SrMg3Hg (P4/nmm), wavelength: 300, thickness: 10
functional: DFT-PBEsol
chroma: 6
solar absorptance α_s (flat surface): 22 %
VLT of a 10 nm film: 23 %
spectral width of the hyperbolic region: 0.00 eV

BaGe5 (P6/mmm), wavelength: 800, thickness: 10
functional: DFT-PBEsol
chroma: 1
solar absorptance α_s (flat surface): 28 %
VLT of a 10 nm film: 21 %
spectral width of the hyperbolic region: 0.70 eV